Computed values

Within r2SCAN on r2SCAN+rVV10 geometries, a surface Si atom (bonded to 3 O, and to Cl of the adsorbate; 1.2 Å below the adsorbate-free surface's top heavy atom) beside reacted Cl2 (split into CH3Cl (with CH3 from the slab, with no bond to the surface) and Cl (on Si)) on amorphous SiO2 surface at a coverage of 4.1 Si-CH3 groups per nm² (surface coverage 0.69 nm⁻²) (remark: one small patch, and a learned potential made the glass; other products may be lower) is found to have a ground-state Bader charge of Si of 3.16 e and a Bader charge of Si with the core hole (hole charge included) of 3.22 e.

Within r2SCAN on r2SCAN+rVV10 geometries, a surface Si atom (bonded to 3 Co and 3 Si, and to Cl of the adsorbate; 0.1 Å below the adsorbate-free surface's top heavy atom) beside reacted AlMe2Cl (split into CH3AlCl (on Co and Si) and CH3 (on Si)) on (111)-oriented CoSi2 with a bare surface ending in the atomic planes Si, Co, Si (surface coverage 0.91 nm⁻²) (remark: other products may be lower) is found to have a ground-state Bader charge of Si of 0.77 e and a Bader charge of Si with the core hole (hole charge included) of -0.16 e.

A surface Si atom (bonded to 4 Ni and Si, and to F of the adsorbate; 0.1 Å above the adsorbate-free surface's top heavy atom) beside reacted SiF4 (split into F3Si (on Si) and F (on Si)) on bare, unpassivated NiSi(010) (space group No. 62, Pnma setting, b shortest) (surface coverage 0.89 nm⁻²) was studied in r2SCAN on r2SCAN+rVV10 geometries (remark: the thin slab distorts; the surface is metastable, as it has a lower form; other products may be lower), where its ground-state Bader charge of Si equals 1.06 e and its Bader charge of Si with the core hole (hole charge included) equals 0.41 e.

Within r2SCAN on r2SCAN+rVV10 geometries, a surface Si atom (bonded to 3 Si, and to Co of the adsorbate; 0.2 Å below the adsorbate-free surface's top heavy atom) beside intact adsorbed CoCp(CO)2 on pristine p(2×2)-reconstructed Si(100) with buckled dimers (surface coverage 0.85 nm⁻²) (remark: partly dissociated, with a bond stretched by over 18%) is found to have a ground-state Bader charge of Si of 0.23 e and a Bader charge of Si with the core hole (hole charge included) of -1.12 e.

Within r2SCAN, H at an interstitial site neighboring a N vacancy defect (H_i–Vac_N) in beta-Si3N4 (-2 charge state, on the nitrogen site with 3 silicon neighbors between 1.73 and 1.74 Å) is found to have a Si Bader charge (one atom, 1.0 Å from the defect center) of 2.50 e, a mean QTAIM charge q(Si) of 2 atoms 2.0 Å from the centre of the defect of 1.81 e, a mean QTAIM charge q(N) of 2 atoms 2.5 Å from the centre of the defect of -2.27 e, a mean QTAIM charge q(N) of 2 atoms 2.6 Å from the centre of the defect of -2.30 e, a Si Bader charge (one atom, 2.9 Å from the defect center) of 3.07 e and a N Bader charge (one atom, 3.0 Å from the defect center) of -2.24 e.

Interstitial F in 4H-SiC (P63mc) (4H polytype, charge -1, atom: Si with 1 F at 1.87 Å and 4 C at 1.91 to 1.94 Å, 1.9 Å from the defect) was studied in r2SCAN, where its ground-state Bader charge of Si equals 2.75 e and its shift in the QTAIM atomic charge of Si from its value in the defect-free crystal equals 0.02 e.

Within r2SCAN on r2SCAN+rVV10 geometries, a surface Si atom (bonded to Si and 3 Ge; 1.6 Å below the surface's top heavy atom) of (100)-oriented Si0.5Ge0.5 with a bare surface (tilted dimers, p(2×2) superstructure) (remark: one random arrangement of the alloy) is found to have a ground-state Bader charge of Si of 0.24 e and a Bader charge of Si with the core hole (hole charge included) of -0.83 e.

A Si atom (bonded to 3 H and N) of intact adsorbed SiH3(NMe2) on clean RuAl(110) surface (surface coverage 1.00 nm⁻²) was studied in r2SCAN on r2SCAN+rVV10 geometries (remark: at best metastable, as a reacted form is lower), where its ground-state Bader charge of Si equals 2.70 e, its Bader charge of Si with the core hole (hole charge included) equals 1.83 e and its Bader electrons gained by the adsorbate upon core-hole creation (overestimates the charge transfer) equals 0.47.

A Si atom (bonded to H and 3 Cl) of intact adsorbed SiHCl3 on bare Ru(0001) (coverage 0.99 per nm²) was studied in r2SCAN on r2SCAN+rVV10 geometries (remark: at best metastable, as a reacted form is lower), where its ground-state Bader charge of Si equals 2.79 e, its Bader charge of Si with the core hole (hole charge included) equals 1.78 e and its Bader electrons gained by the adsorbate upon core-hole creation (overestimates the charge transfer) equals 0.88.

Within r2SCAN on r2SCAN+rVV10 geometries, a Si atom (in Cl2HSi; bonded to H and 2 Cl, and to O of the surface) of the adsorbed product of the step O-H* + SiHCl3 → O-SiHCl2* + HCl on hydroxyl-terminated α-Al2O3(0001) at a bridging OH coverage of 15.3 nm⁻² (surface coverage 0.73 nm⁻²) (remark: the product may have lower forms) is found to have a ground-state Bader charge of Si of 2.92 e, a Bader charge of Si with the core hole (hole charge included) of 2.48 e and a Bader electrons gained by the adsorbate upon core-hole creation (overestimates the charge transfer) of 0.31.

A Si atom (in C3H9Si; bonded to 3 C, and to O of the surface) of the adsorbed product of the step O-H* + SiMe3Cl → O-SiMe3* + HCl on hydroxylated monoclinic HfO2 (-111) facet with 2.3 terminal OH and 2.3 μ-OH groups per nm² (surface coverage 0.76 nm⁻²) was studied in r2SCAN on r2SCAN+rVV10 geometries (remark: the product may have lower forms), where its ground-state Bader charge of Si equals 2.91 e, its Bader charge of Si with the core hole (hole charge included) equals 2.26 e and its Bader electrons gained by the adsorbate upon core-hole creation (overestimates the charge transfer) equals 0.24.